Simulation summary

crystal & symmetry & system & theory & result \\
\hline
ordered Mg$_{0.5}$Zn$_{0.5}$O & R3m, #160 & (10$\bar{1}$0) in-plane biaxial strain of +1.2% & r²SCAN & mean atomic volume 12.0 Å3/atom \\
HfZnAl2 & P4/mmm & - & SG4 & product of resistivity and electron mean free path in the ab plane 14.56 10⁻¹⁶ Ω m²; ρλ along the c-axis 13.07 10⁻¹⁶ Ω m² \\
CuCo$_{2}$Al$_{3}$ & P4/mmm, #123 & at the lattice parameters of AgCo$_{2}$Al$_{3}$ & HSE & lowest optical phonon frequency at Γ (imaginary shown as negative) 77.96 cm-1 \\
SrPt$_{2}$Ag$_{3}$ & P6/mmm, #191 & - & HSE & formation enthalpy -0.33 eV per atom \\
MgCdZn4Te6 & P3m1 & - & LDA & electron effective mass 0.09 m₀ \\
ordered Cs$_{0.5}$Li$_{0.5}$AgBr$_{2}$ & I222, #23 & - & GGA-PBEsol & electron effective mass 0.50 m₀ \\
MgIrRhAl & F$\bar{4}$3m, #216 & - & MS1 & mean atomic volume 13.8 Å3/atom \\
SrCdZn$_{2}$Sn & Imm2, #44 & - & PET-MAD-S 1.6 (machine-learned potential) & Voigt–Reuss–Hill shear modulus 21.84 GPa; E$_{Hill}$ 56.84 GPa; ν (Hill average) 0.301; polycrystalline P-wave velocity 3.480 km/s; aggregate shear-wave velocity V$_{S}$ 1.855 km/s; θ$_{D}$ from elastic constants 215.3 K \\